Compound; Case; Functional; Remark; Effective formation energy for the stoichiometric composition of the bulk at 300 °C, relative to that bulk [eV]
the Hf adatom on Al-terminated D022 Al3Hf(001); top atoms shifted to the lowest form found in the cut's own cell; RPBE; "not checked against measurements; its lowest form is Hf on Al's site plus Al adatom"; 0.72
Rh vacancy on Si-terminated B20 RhSi(111); ideal cut, lowest-energy termination; RPBE; "not checked against measurements; this ideal face wouldn't be stable in equilibrium"; 1.54
adsorbed atomic Pt on the Si-terminated surface of (001)-oriented I4/mmm Pt₂Si; ideal cut, lowest-energy termination; PBEsol; "not checked against measurements; this ideal face wouldn't be stable in equilibrium"; 0.56
the Al adatom on Al-terminated D023 Al3Zr(112); ideal cut, lowest-energy termination; RPBE; not checked against measurements; 0.49